Computed values

Formula; Symmetry; System; Theory; Remark; Defect formation energy [eV]
monoclinic ordered GaP0.25As0.75; Cm; neutral As-on-Ga antisite defect (site 1 of 8), 32-atom supercell, referenced to the pure elements; PBEsol; -; 2.14
tetragonal ordered In0.75Ga0.25As; P-4m2; neutral As vacancy (site 4 of 5), 32-atom supercell, referenced to the pure elements; PBEsol; -; 2.03
tetragonal TiV2Co9 intermetallic; P4/mmm; neutral Co vacancy (site 1 of 4), 48-atom supercell, referenced to the pure elements; r²SCAN; -; 2.05
monoclinic ordered In0.8Al0.2P0.2Sb0.8; Cm; neutral Al-on-In antisite defect (site 4 of 4), 30-atom supercell, referenced to the pure elements; PBEsol; -; -0.12
cubic CaMgAl4 intermetallic; F-43m; neutral Mg-on-Al antisite defect, 48-atom supercell, referenced to the pure elements; optB88-vdW; doubtful: it includes the strain energy of another functional's geometry; 0.21
hexagonal YPd2Al intermetallic; P63/mmc; neutral Y-on-Pd antisite defect, 32-atom supercell, referenced to the pure elements; LAK; doubtful: it includes the strain energy of another functional's geometry; 3.16
Rb2RhF6; P-3m1; neutral Rb vacancy, 27-atom cell, from the pure elements; vdW-DF2; doubtful: it includes the strain energy of another functional's geometry; 5.90
hexagonal TiVZn6 intermetallic; P-6m2; neutral Zn vacancy (site 2 of 2), 24-atom supercell, referenced to the pure elements; PBEsol; doubtful; 1.59
monoclinic potassium iridium oxide (K2IrO4); C2/m; neutral O vacancy (next to 1 Ir), 28-atom supercell, referenced to the pure elements; HSE06; doubtful: it includes the strain energy of another functional's geometry; 1.23
hexagonal SrMg3Ag2 intermetallic; P6/mmm; neutral interstitial H, 36-atom supercell, referenced to the pure elements; PBEsol; -; -0.44
double perovskite MgLa2GeO6; -; neutral La vacancy, 30-atom supercell, referenced to the pure elements; HSE06; doubtful: it includes the strain energy of another functional's geometry; 14.02
Ti2Ir2Co2GaAl; P-4m2; neutral Co-on-Ti antisite (site 2 of 2), 32-atom cell, from the pure elements; PBEsol; -; 2.23
tetragonal strontium lead telluride (Sr3PbTe4); P4/mmm; neutral Pb vacancy, 32-atom supercell, referenced to the pure elements; PET-OMat-S (machine-learned potential); -; 2.35
monoclinic Ge3 Sb2 Se2 Te4; Cm; neutral Te-on-Ge antisite defect (site 2 of 3), 33-atom supercell, referenced to the pure elements; PET-MAD-S 1.6 (machine-learned potential); doubtful: it includes the strain energy of another functional's geometry; 0.78
triclinic LaFeAl11 intermetallic; P-1; neutral La interstitial, 26-atom supercell, referenced to the pure elements; r²SCAN; -; 4.69
monoclinic calcium silver fluoride (CaAgF4); C2/c; neutral Ag vacancy, 24-atom supercell, referenced to the pure elements; r²SCAN; doubtful; 2.58
cubic vanadium chromium iron silicide (VCrFeSi); F-43m; neutral vanadium-on-Fe antisite defect, 32-atom supercell, referenced to the pure elements; r²SCAN; doubtful; 0.01
orthorhombic chromium zirconium tantalum carbide (CrZr2TaC4); Cmmm; neutral Cr vacancy, 32-atom supercell, referenced to the pure elements; r2SCAN+rVV10; doubtful: it includes the strain energy of another functional's geometry; 4.95
LiYS2; I41/amd; neutral Y-on-Li antisite, 32-atom cell, from the pure elements; MS-B86bl; doubtful: it includes the strain energy of another functional's geometry; -0.40
tetragonal TiRuRhZn intermetallic; P4mm; neutral Zn-on-Ru antisite defect, 32-atom supercell, referenced to the pure elements; PBEsol; -; -0.05
tetragonal rubidium potassium niobium oxide (Rb2KNbO4); I-42m; neutral K-on-Rb antisite defect, 40-atom supercell, referenced to the pure elements; PBEsol; -; -0.11
monoclinic potassium lanthanum titanium oxide (KLaTi2O6); C2/m; neutral O vacancy (4-fold site), 30-atom supercell, referenced to the pure elements; r2SCAN+rVV10; -; 6.19
hexagonal BaPt3Ni2 intermetallic; P6/mmm; neutral Pt-on-Ni antisite defect, 36-atom supercell, referenced to the pure elements; PET-OMat-S (machine-learned potential); -; -0.14
tetragonal ordered BaMg0.75Zn0.25; P4/mmm; neutral Zn vacancy, 32-atom supercell, referenced to the pure elements; MACE-MPA-0 (machine-learned potential); -; 0.56
hexagonal ytterbium platinum boride (YbPt2B); P6222; neutral B vacancy, 36-atom supercell, referenced to the pure elements; SevenNet-0 (machine-learned potential); -; 1.02
monoclinic Cd5 S2 Se4 Zn1; Cm; neutral Se-on-S antisite defect (site 2 of 2), 36-atom supercell, referenced to the pure elements; PBEsol; -; 0.18
monoclinic lanthanum yttrium scandium telluride (La3Y2ScTe6); C2/m; neutral Te vacancy (next to 3 La, 2 Sc and 1 Y), 36-atom supercell, referenced to the pure elements; r²SCAN; -; 4.10
Ca3Ag7Zn2; C2/m; neutral Ag-on-Ca antisite (20-fold site), 36-atom cell, from the pure elements; PET-OMAD-S (machine-learned potential); -; 1.43
cubic scandium gallium oxide (Sc6Ga2O); Fm-3m; neutral Sc-on-Ga antisite defect, 36-atom supercell, referenced to the pure elements; vdW-DF3-opt2; doubtful: it includes the strain energy of another functional's geometry; 2.02
monoclinic scandium copper gallium oxide (ScCu4Ga3O8); P2/m; neutral O vacancy (site 3 of 4), 32-atom supercell, referenced to the pure elements; AM05; doubtful: it includes the strain energy of another functional's geometry; 4.89
stishovite (SiO2); P42/mnm; neutral Si vacancy, 24-atom cell, O-rich; r²SCAN; doubtful; 6.23
cubic ScFeIrRh intermetallic; F-43m; neutral Ir-on-Sc antisite defect, 32-atom supercell, referenced to the pure elements; N12; doubtful: it includes the strain energy of another functional's geometry; 2.58